First-principles data

* amorphous InGaZnO4 generated with a cooling rate of 3 K/ps, In atom (with a share of the trapped electrons; neighbours O at 2.11, 2.26, 2.28 and 2.52 Å; nearest metal Ga at 2.64 Å; 2.87 Å from the defect) at interstitial H (charge -1; as a hydroxyl; nearest metals Ga at 2.4 Å, Ga at 2.4 Å, In at 2.6 Å, In at 2.7 Å and In at 2.9 Å): DFT (r2SCAN) (remark: not checked against measurements; a learned potential made the glass; metals trap two of the electrons, and in HSE06 such forms are almost never as stable as charge +1; without the cell's charged background, about 0.2 eV higher per unit of positive charge; with the core hole its sign may differ) initial-state indium 1s core-electron binding energy minus its mean value in the film without defects 0.15 eV, initial-state chemical shift of the In 1s XPS binding energy from the same atom's defect-free value 0.17 eV